First-principles data

Within PET-OMAD-S (machine-learned potential), LaRhAgGa2 [P4/nmm] is found to have a lowest Γ-point phonon frequency excluding acoustic modes (imaginary reported as negative) of 36.14 1/cm.

Within rVV10, Mo₃S₃SeTe₂ [Cm, monoclinic] is found to have a lowest Γ-point phonon frequency excluding acoustic modes (imaginary reported as negative) of 108.0 1/cm.

Na₃Sr₃Sb₂Bi [P-62m, hexagonal] was studied in PET-OMat-S (machine-learned potential), where its lowest Γ-point phonon frequency excluding acoustic modes (imaginary reported as negative) equals 54.66 1/cm.

ordered Cd₀.₄Hg₀.₄Zn₀.₂Te [I-4m2, tetragonal] was studied in Stillinger-Weber (force field), where its lowest Γ-point phonon frequency excluding acoustic modes (imaginary reported as negative) equals 33.28 1/cm.

Within EAM (force field), CuPt₅W₄ [P4/mmm, tetragonal] is found to have a lowest Γ-point phonon frequency excluding acoustic modes (imaginary reported as negative) of 25.48 1/cm.

Within rVV10, Sr₂SeBr₂ [R-3m, rhombohedral] is found to have a lowest Γ-point phonon frequency excluding acoustic modes (imaginary reported as negative) of 56.35 1/cm.

GaPd₂Pt₃ [C2/m, monoclinic] was studied in DFT (PBEsol), where its lowest Γ-point phonon frequency excluding acoustic modes (imaginary reported as negative) equals 50.40 1/cm.

Cu₂Pt₃ [R-3m, rhombohedral] was studied in PET-MAD-S 1.6 (machine-learned potential), where its lowest Γ-point phonon frequency excluding acoustic modes (imaginary reported as negative) equals 48.53 1/cm.

Within DFT (PBEsol), PtCuSb [F-43m, cubic] is found to have a lowest Γ-point phonon frequency excluding acoustic modes (imaginary reported as negative) of 137.7 1/cm.

Within DFT (PBEsol), Cu₂CaGeS₄ [I-42m, tetragonal] is found to have a lowest Γ-point phonon frequency excluding acoustic modes (imaginary reported as negative) of 54.98 1/cm.

In₃Rh₂La₃ [C2/m, monoclinic] was studied in DFT (PBEsol), where its lowest Γ-point phonon frequency excluding acoustic modes (imaginary reported as negative) equals 44.38 1/cm.

BiCoZr₃ [P2₁/m, monoclinic] was studied in DFT (PBEsol), where its lowest Γ-point phonon frequency excluding acoustic modes (imaginary reported as negative) equals 55.74 1/cm.

Within DFT (PBEsol), ordered In₀.₄Ga₀.₆As₀.₄Sb₀.₆ [Imm2, orthorhombic] is found to have a lowest Γ-point phonon frequency excluding acoustic modes (imaginary reported as negative) of 34.73 1/cm.

Y3Au4Ga2 [C2/m] was studied in MACE-MPA-0 (machine-learned potential), where its lowest Γ-point phonon frequency excluding acoustic modes (imaginary reported as negative) equals 36.69 1/cm.

Within EAM (force field), CuAu₄ [I4/mmm, tetragonal] is found to have a lowest Γ-point phonon frequency excluding acoustic modes (imaginary reported as negative) of 50.19 1/cm.

SnNiLaSi [Cmcm, orthorhombic] was studied in MACE-MPA-0 (machine-learned potential), where its lowest Γ-point phonon frequency excluding acoustic modes (imaginary reported as negative) equals 33.51 1/cm.

Ga₄Rh₂IrSr [R-3m, rhombohedral] was studied in DFT (PBEsol), where its lowest Γ-point phonon frequency excluding acoustic modes (imaginary reported as negative) equals 88.40 1/cm.

ordered Hf₀.₅Ti₀.₅NbO₄ [Imm2, orthorhombic] was studied in DFT (PBEsol), where its lowest Γ-point phonon frequency excluding acoustic modes (imaginary reported as negative) equals -55.77 1/cm.

Within MACE-MPA-0 (machine-learned potential), NbHf₃CN₂ [Imm2, orthorhombic] is found to have a lowest Γ-point phonon frequency excluding acoustic modes (imaginary reported as negative) of 107.4 1/cm.

Hf2AlSi2 [Immm] was studied in PET-OMat-S (machine-learned potential), where its lowest Γ-point phonon frequency excluding acoustic modes (imaginary reported as negative) equals 82.04 1/cm.

Within DFT (PBEsol), CuAuF₆ [R-3, rhombohedral] is found to have a lowest Γ-point phonon frequency excluding acoustic modes (imaginary reported as negative) of 78.79 1/cm.

Within DFT (PBEsol), Ga₂Ni₂Ba [I4/mmm, tetragonal] is found to have a lowest Γ-point phonon frequency excluding acoustic modes (imaginary reported as negative) of 106.7 1/cm.

Ga₅Sr [P6/mmm, hexagonal] was studied in PET-OMAD-S (machine-learned potential), where its lowest Γ-point phonon frequency excluding acoustic modes (imaginary reported as negative) equals 61.38 1/cm.

Within EAM (force field), Ni₂PdTi₃ [P4/mmm, tetragonal] (remark: doubtful: it relaxed to a cell whose proportions differ from the given one's by over 8%) is found to have a lowest Γ-point phonon frequency excluding acoustic modes (imaginary reported as negative) of 104.2 1/cm.